formula & symmetry & system & functional & remark & substitution energy E$_{sub}$ [eV] \\
\hline
cubic Gd$_2$O$_3$ & - & hydrogen on the oxygen site, 1/24 substitution & DFT-PBEsol & - & 5.38 \\
Au$_5$InGe & P4/mmm, #123 & zinc on the indium site, 1/4 substitution & r2SCAN+SOC & doubtful: it includes the strain energy of another functional's geometry & 0.07 \\
Hf3Fe2Ni & P4/mmm & Co substituting for Ni, 1 in 4 & SevenNet-l3i5 (machine-learned potential) & - & -0.07 \\
hexagonal close-packed Ru & - & substitutional tantalum atom, 1/36 substitution & DFT-r2SCAN & - & -0.70 \\
NiO$_2$ & - & chlorine on the oxygen site in a sheet, 1/24 substitution & r2SCAN+rVV10 & - & 0.95 \\
MgRh2Al & P4/mmm & In substituting for Mg, 1 in 8 & DFT (LDA) & doubtful: it includes the strain energy of another functional's geometry & -0.16 \\
ordered LiInS$_{0.5}$Te$_{1.5}$ & C2, #5 & bismuth on the tellurium site (site 1 of 2), 1/12 substitution & PET-OMat-S (machine-learned potential) & - & 1.66 \\
V$_2$Ir$_3$Zn & P4/mmm, #123 & gold on the zinc site, 1/4 substitution & rev-vdW-DF2 & doubtful: it includes the strain energy of another functional's geometry & 1.12 \\
Ba$_2$N$_2$At & P$\bar{1}$, #2 & lanthanum on the barium site, 1/12 substitution & DFT-r2SCAN & doubtful: it includes the strain energy of another functional's geometry & -0.73 \\
MgZrCo$_4$ & F$\bar{4}$3m, #216 & tin on the magnesium site, 1/4 substitution & SCAN+rVV10 & doubtful: it includes the strain energy of another functional's geometry & -0.20 \\
Y$_3$ScO & R$\bar{3}$m, #166 & chlorine on the oxygen site, 1/7 substitution & DFT-PBEsol & - & 3.14 \\
CaRuO4 & I41/amd & Ir substituting for Ru, 1 in 8 & DFT-HSE06 & doubtful: two programs disagree under PBEsol & 2.17 \\
BaIr$_2$In$_9$ & P6/mmm, #191 & ruthenium on the iridium site, 1/4 substitution & DFT-PBEsol & - & 0.22 \\
LaCuO$_3$ & Ama2, #40 & zirconium on the lanthanum site, 1/8 substitution & optB86b-vdW & doubtful: it includes the strain energy of another functional's geometry & -0.54 \\
NaPb$_2$O$_6$I & P2$_1$/c, #14 & sulfur on the oxygen site (site 3 of 3), 1/24 substitution & r2SCAN+rVV10 & doubtful: it includes the strain energy of another functional's geometry & 2.52 \\
Ir$_2$S$_3$ & Pbcn, #60 & platinum on the iridium site, 1/16 substitution & DFT-HSE06 & - & 1.43 \\
Ga$_2$SiTe & I$\bar{4}$2d, #122 & germanium on the silicon site, 1/8 substitution & MACE-MPA-0 (machine-learned potential) & - & -0.16 \\
D0c Pt$_3$Al & - & sodium on the aluminum site, 1/8 substitution & DFT-r2SCAN & - & 2.70 \\
delafossite PdCoO$_2$ & R$\bar{3}$m, #166 & beryllium on the cobalt site, 1/7 substitution & DFT (LDA) & doubtful: it includes the strain energy of another functional's geometry & -2.51 \\
BeTe & F-43m & Cl substituting for Te, 1 in 27 & DFT-PBEsol & doubtful & 1.09 \\
Sr$_2$As & I4/mmm, #139 & germanium on the arsenic site, 1/10 substitution & PET-OMat-S (machine-learned potential) & - & 1.14 \\
NbMoSe$_2$Te$_2$ & P$\bar{6}$m2, #187 & iron on the niobium site, 1/4 substitution & r2SCAN+rVV10 & doubtful: a missing or small moment may come from starting with too little spin, or none & 2.58 \\
Ti$_5$Al$_2$CN$_2$ & R$\bar{3}$m, #166 & zirconium on the titanium site (next to 6 N), 1/20 substitution & DFT-PBEsol & - & 0.47 \\
Pd$_{12}$In$_3$Sn & P4/mmm, #123 & gallium on the indium site (site 1 of 2), 1/6 substitution & DFT-PBEsol & - & -0.02 \\